Simulation summary

* low-density a-InGaZnO4 (ρ = 5.24 g/cm³), nearest metal to an H on metal at an O vacancy holding one H (charge -1; with two electrons trapped on metals): HSE06 ΔSCF on r²SCAN geometries (remark: not checked against measurements; a learned potential made the glass; without the cell's charged background, about 0.2 eV higher per unit of positive charge; some sites may ionize in a larger cell; some sites include a lasting rearrangement of the glass; most sites are probably less stable than at charge +1) average Ga 2p binding energy shift for 15 sites occupied by Ga, with respect to the Ga average in the defect-free film -0.04 eV, ΔEB(Ga 2p) relative to the Ga average in the defect-free film (minimum of 15 Ga sites) -0.49 eV, Eb(Ga 2p, highest of 15 Ga sites) − Eb(Ga 2p, defect-free film mean) 0.58 eV, average Ga 2p binding energy of the 12 sites bonded to 3 O and 1 H minus the average for Ga in the defect-free film 0.01 eV, average Ga 2p binding energy of the 3 sites bonded to 4 O and 1 H minus the average for Ga in the defect-free film -0.25 eV